hexagonal CoMoP2 (P63/mmc), neutral cobalt vacancy (VCo), vs. pure elements, 32 atoms/cell
functional: rMS-RPBEl
remark: doubtful: it includes the strain energy of another functional's geometry
defect formation enthalpy ΔHf: 1.16 eV